## MgZnSe₂ (P4̄m2, tetragonal), Re substituting for Zn, ordered alloy, chemical potentials vs. elemental references: 0 eV (Re), 0 eV (Zn)
r2SCAN+rVV10 with HSE06 band edges results
remark: the defect may not keep this charge in a larger cell; an unsure finite-size correction; not checked against measurements
E_form at the VBM (q = +4): 3.07 eV

## bulk crystalline TiO₂ (P42/mnm), etch reaction TiO2(s) + 4 CH3SH(g) → Ti(SCH3)4(g) + 2 H2O(g)
ωB97M-V//r2SCAN+rVV10 results
remark: only r2SCAN+rVV10 has a lab check's verdict
overall reaction energy, normalised to the number of atoms removed: 2.75 eV

## β-Si₃N₄, defect pair of a N monovacancy and O substituting for N, 3-fold Si-coordinated N site (mean distance 1.73 Å) and 3-fold Si-coordinated N site (mean distance 1.74 Å), total magnetic moment 0 μB for q = -2 and 1 μB for q = -3
HISS + one-dimensional multiphonon theory with HSE06 coupling results
remark: the repulsion is overstated; such values missed their lab check badly, and real capture can be far faster
electron-capture cross section of the -2 charge state at 300 K, direct multiphonon process: 8.4e-21 cm²

## pristine (110) facet of InP, reaction As(CH3)3(g) → As(CH3)2* + CH3* (dissociative adsorption; As(CH3)2 goes to the P atom and CH3 to the In atom) at two bonded surface atoms (bare In and bare P), lateral cell size 1.47 nm²
r2SCAN+rVV10 results
remark: not checked against measurements
reactant adsorption energy (negative if bound): -1.17 eV
ΔE_rxn (separated reactants → product): -1.06 eV

## vacuum-separated Hf₀.₅Zr₀.₅O₂ (100) slab containing 8 cation planes and constructed from the tetragonal structure (space group P42/nmc), Miller indices referred to a 3.6 × 3.6 × 5.2 Å cell, alternating Hf and Zr planes, 1 NH₃ adsorbed per 37 Å² cell on each surface
one-shot HSE06 on r2SCAN+rVV10 orbitals and geometries results
remark: not checked against measurements
parent-crystal ΔE vs. bulk monoclinic (P21/c): 125.5 meV per cation

## non-crystalline In–Ga–Zn oxide with [In]:[Ga]:[Zn] = 1:4:1, In atom (bonded to 5 O; 3.58 Å from the defect) at an O vacancy (charge 0; the missing O was bonded to 3 Ga; nearest metals Ga at 1.4 Å, Ga at 1.7 Å, Ga at 2.4 Å, Ga at 3.5 Å and In at 3.6 Å)
LAK on r2SCAN geometries results
remark: such values missed their lab check, which had only other elements; a learned potential made the glass
C_Q (e²qQ/h) of ¹¹⁵In: 283 MHz

## silicon (amorphous, hydrogenated, 10 at.% H, cell formula H₁₂Si₁₀₈), reaction Si-H + HCl → Si-Cl + H2 of one molecule with one Si-H bond, min. found across such bonds
PBE0-D3(BJ) on r2SCAN+rVV10 geometries results
remark: barely checked against measurements; a learned potential made the glass; some cells of the glass have a lower form; probably about 0.2 eV too low, to judge by coupled cluster on molecules; a higher saddle may lie on the way
saddle-point energy (isolated molecule + pristine glass taken as zero): 0.57 eV

## amorphous InGaO_x (In/Ga = 2/1), O atom (neighbours Ga at 1.98 Å (which has 6 O), In at 2.10 Å (6 O), In at 2.14 Å (6 O)), quenched sample no. 2, free of defects, convolved with a 1 eV broadening function, energies calibrated on the observed peak of ZnO
r2SCAN with a full core hole results
remark: not checked against measurements; a learned potential made the glass
O K-edge absorption cross section at the 1st of 4 peaks: 0.84 Mb
O K-edge XANES peak height (absolute cross section, 2nd of 4 peaks): 1.02 Mb
oxygen K-edge X-ray absorption cross section at peak 3 of 4: 0.62 Mb
absolute height of the 4th of 4 oxygen K-edge XAS peaks: 0.40 Mb

## the gas-phase ligand exchange W(CH3)F5 + Al(CH3)3 → W(CH3)2F4 + Al(CH3)2F
ωB97X-D3(BJ) results
molar reaction entropy ΔrS at T = 298 K and p = 1 bar: -5.9 J/(mol K)
ZPE correction to ΔH_rxn: 5.6 kJ/mol

## H interstitial in an amorphous In-Zn mixed oxide (In:Zn = 1:5 by moles of metal), per-site values, averaged
HSE06 results
remark: a learned potential made the glass; not checked against measurements; some of its traps are shallow in r2SCAN, and may ionise in a larger cell
energy of a hydroxyl with two nearby trapped electrons relative to the hydride in charge state -1: -0.16 eV

## hydroxylated m-ZrO₂(001) at a bridging OH coverage of 7.5 nm⁻², surface O atom (bonded to 2 Zr, and to Hf of the adsorbate; 0.2 Å below the adsorbate-free surface's top heavy atom) beside the adsorbed product of the step O-H* + O-Hf(NEtMe)3* → (O)2Hf(NEtMe)2* + HNEtMe (earlier: Hf(NEtMe)4 binds at O-H and loses NEtMe as HNEtMe), surface concentration Γ = 0.93 nm⁻²
HSE06 ΔSCF on r2SCAN+rVV10 geometries results
remark: its lab check passed, but had no case like this; the product may have lower forms
binding energy Eb of the oxygen 1s level with respect to the vacuum level of the surface without adsorbates (calibrated to one measured line): 535.70 eV
O 1s chemical shift referenced to the substrate's own O 1s line: 0.66 eV

## Na-doped Cu Σ5 (310)[001] symmetric tilt grain boundary (fcc), solute coverage of one atom per 0.81 nm²
r2SCAN results
remark: not checked against measurements
E_seg^FS (substitutional site in bulk Cu → most stable site on either fracture surface, negative = bound): -2.78 eV

## non-crystalline In–Ga–Zn oxide with [In]:[Ga]:[Zn] = 3:1:1, O atom (bonded to 1 In, 1 Ga and 1 Zn; 3.11 Å from the defect) at an O vacancy holding one H (charge -1; as H on metal; the missing O was bonded to 2 In and 2 Zn; nearest metals Zn at 1.7 Å, Zn at 1.9 Å, In at 2.4 Å, Zn at 2.5 Å and Ga at 3.2 Å)
r2SCAN results
remark: such values missed their lab check; a learned potential made the glass; it may ionize in a larger cell; metals trap two of the electrons, and in HSE06 such forms are almost never as stable as charge +1; includes a lasting rearrangement of the glass
oxygen-17 quadrupolar coupling C_Q: 3.97 MHz
ηQ: 0.79

## 4H-SiC (P63mc), Cl on C's site next to Ti on Si's site, 4H polytype, charge +2, spin 1/2, on the quasi-cubic site of C and the quasi-cubic site of Si, about Cs symmetry
r2SCAN on HSE06 geometries results
integrated spin density summed over all C sites: 0.14 electrons
integrated spin density summed over all Cl sites: 0.03 electrons
integrated spin density summed over all Si sites: 0.15 electrons
integrated spin density summed over all Ti sites: 0.68 electrons

## La₂Si₂O₇ in the amorphous state, reaction La-O + CH3OH → La-OCH3 + H-O of one molecule with one La-O bond, avg. over 2 typical bond sites
PBE0-D3(BJ) on r2SCAN+rVV10 geometries results
remark: barely checked against measurements; a learned potential made the glass; probably about 0.2 eV too low, to judge by coupled cluster on molecules; the search is unsure in glasses with a metal; the molecule may have easier ways to react
saddle-point energy (isolated molecule + pristine glass taken as zero): 1.70 eV

## pair of neutral Lu and Pb atoms in vacuum, unrestricted formalism, lowest electronic state obtained
scalar-relativistic r2SCAN results
S² expectation value at an internuclear distance of 1 Å: 0.75
S² expectation value at an internuclear distance of 1.1 Å: 0.75
S² expectation value at an internuclear distance of 1.2 Å: 0.75
S² expectation value at an internuclear distance of 1.3 Å: 0.75
S² expectation value at an internuclear distance of 1.4 Å: 0.75
S² expectation value at an internuclear distance of 1.5 Å: 0.75